Computed values

rev-vdW-DF2 gives the elementary step CH2CC* + O* → CHCC* + OH* on Ir(211) (remark: this method missed its lab check) a ΔE‡ from the separately adsorbed reactants of 2.08 eV.
B3LYP-D4/C-PCM predicts that the second transition state (TS2) in the mechanism by which HF cleaves the Si–N bond of Si(CH3)(NH2)2-NHSiH3 (a cluster representing SiCN) in water (3 further explicit waters, etchant at 1 mol/L, associative path; at this point: 2 H transfers) has a Si–N(leaving group) distance of 1.751 Å and an imaginary frequency (absolute value) of 591 cm^-1.
DD-RSH-CAM predicts that Mo_B in Al7BN8 in Cm, #8 (ordered alloy) has a nearest-neighbour Mo–N distance, charge state +3 of 1.85 Å, an off-center distance of the Mo dopant, charge state +3 of 0.11 Å, a nearest-neighbour Mo–N distance, charge state +2 of 1.88 Å, an off-center distance of the Mo dopant, charge state +2 of 0.18 Å, a nearest-neighbour Mo–N distance, charge state +1 of 1.98 Å and an off-center distance of the Mo dopant, charge state +1 of 0.25 Å.
scalar-relativistic r2SCAN gives an isolated pair of neutral Sc and Sb atoms (lowest electronic state found, spin-unrestricted) a N_α − N_β at R = 2.4 Å of 0.00.
r2SCAN ΔSCF predicts that an N atom (bonded to 5 Ti at 2.05 to 2.18 Å; 3.4 Å from the defect's centre; in the electrode's outer plane) at Mg on Hf's site (3.1 Å into the amorphous HfO2 from the electrode's outer plane) in a stack of amorphous HfO2 capacitor with TiN(001) electrodes and 5.2 excess O atoms per nm² (remark: atoms' shifts narrowly missed their lab check; one small model of the interface; the stack has a lower, rebuilt form) has a N 1s binding energy shift with respect to the same atom without the defect of -0.24 eV.
r2SCAN on r2SCAN+rVV10 geometries gives a surface Ru atom (bonded to 9 Ru, and to O of the adsorbate; level with the adsorbate-free surface's top heavy atom) beside the adsorbed product of the step MoO2Cl* → MoO2* + Cl* (earlier: MoO2Cl2 dissociates at its bond to Cl) on uncovered (0001) face of ruthenium (adsorption density 0.99 nm⁻²) (remark: the product may have lower forms) a net Bader charge of the ruthenium atom in the ground state of 0.18 e and a QTAIM charge of Ru in the presence of the core hole, including the hole's charge of -0.12 e.
ωB97X-D3(BJ) predicts that gaseous InH3(OH2) (name: aquatrihydridoindium) has a Hirshfeld charge of the indium atom of 0.32 e, a lowest net charge from Hirshfeld population analysis on any single-atom H ligand of the central In of -0.17 e, a most positive Hirshfeld partial charge on a single terminal H at the In centre of -0.16 e and a Hirshfeld charge on the aqua ligand of 0.18 e.
r2SCAN+rVV10 predicts that ZnEt2 adsorbed on a free monolayer of MoS2, with one top S in 16 missing (non-dissociative adsorption, θ = 0.72 nm⁻²) has a Q_Bader(adsorbate), net of 0.01 e and a ΔE_vac on adsorption of -0.02 eV.
r2SCAN+rVV10 predicts that tetragonal (P42/nmc) HfO2 (clamped to the polar phase's (111) plane at +1% biaxial strain, in its own lowest orientation) has a mean Born charge of hafnium of 5.26 e and a mean Born charge of oxygen of -2.63 e.
r2SCAN+rVV10 gives rs-GaN with 4.17 cation% Nd (unstressed, disorder represented by a single Ga46Nd2N48 quasirandom cell) (remark: the same calculation in HSE06 missed its lab check; 4f levels left out) a calculated band-gap energy (counting any defect levels) of 1.0 eV.
LAK on r2SCAN geometries predicts that an In atom (neighbours O at 2.13, 2.13, 2.24, 2.30 and 2.37 Å; H at 1.88 Å; nearest metal In at 3.15 Å; 1.88 Å from the defect) at an O vacancy holding one H (charge +1; as H on metal; the missing O was bonded to 2 In and 1 Ga; nearest metals In at 1.8 Å, In at 2.0 Å, Ga at 2.8 Å, In at 3.6 Å and Ga at 3.7 Å) in amorphous ternary oxide containing indium and gallium in a mole ratio of 1 to 1 (remark: such values missed their lab check, which had only other elements; a learned potential made the glass; includes a lasting rearrangement of the glass; the sign means little, as η is near 1) has a QCC C_Q for In-115 of 219 MHz and a η_Q of 0.97.
HSE06 gives Sb on N's site in β-Si3N4 in P63/m (charge -1, spin 1/2, on the N site with 3 Si at a mean 1.74 Å, about Cs symmetry, nucleus: N with 3 Si at 1.68 to 1.83 Å, 1.83 Å from the atom with the most spin, mean of 2 alike) (remark: this charge is never the stable one) a principal component of A(¹⁴N) with the smallest absolute value of 54.3 MHz, a ¹⁴N A-tensor eigenvalue of intermediate magnitude of 54.6 MHz, a ¹⁴N HFC tensor principal value of greatest magnitude of 65.7 MHz and a core spin-polarisation contribution to the ¹⁴N Fermi contact term of -2.57 MHz.